Simulation summary

At the r²SCAN level, HfGaGe (Cmcm) shows a L* of 77, an a* coordinate in CIELAB color space of -1, a CIELAB yellow-blue coordinate b* of -4 and a C* (CIELAB color) of 4.

According to r²SCAN, Ni₇InGe₂ (I4/mmm) has a L* of 80, an a* coordinate in CIELAB color space of 2, a CIELAB yellow-blue coordinate b* of 8 and a C* (CIELAB color) of 8.

At the r²SCAN level, Mg₄IrPt₃ (P4/mmm) shows a L* of 86, an a* coordinate in CIELAB color space of -1, a CIELAB yellow-blue coordinate b* of 6 and a C* (CIELAB color) of 6.

At the r²SCAN level, In₃Ga₃Sn (P6₃/m) shows a L* of 97, an a* coordinate in CIELAB color space of 0.00, a CIELAB yellow-blue coordinate b* of 0.00 and a C* (CIELAB color) of 0.00.